Calculated properties

Crystal & Space group & System & Method & Remark & Result \\
\hline
hafnium zirconate & Pc, #7 & Ti_Hf-La_Hf pair, polar orthorhombic phase, Hf and Zr in alternate (001) planes, charge -1, atom: O with 1 Hf at 2.05 Å, 2 Zr at 2.08 to 2.15 Å and 1 Ti at 2.58 Å, 2.6 Å from the defect & HSE06 ΔSCF on r2SCAN geometries & such values missed their lab check & O 1s XPS chemical shift vs. the equivalent site in the defect-free crystal -0.60 eV; O 1s XPS chemical shift vs. the mean of all oxygen sites in the defect-free crystal -0.36 eV \\
amorphous indium gallium zinc oxide with an atomic ratio of In:Ga:Zn = 3:2:1 & - & O atom (bonded to 1 In, 1 Ga and 1 Zn; 3.60 Å from the defect) at interstitial H (charge -1; as a hydroxyl; nearest metals Ga at 2.4 Å, In at 2.5 Å, In at 2.8 Å, In at 3.0 Å and In at 3.6 Å) & r²SCAN & such values missed their lab check; a learned potential made the glass; it may ionize in a larger cell; metals trap two of the electrons, and in HSE06 such forms are almost never as stable as charge +1 & C_Q(¹⁷O) 5.45 MHz; electric field gradient asymmetry parameter 0.67 \\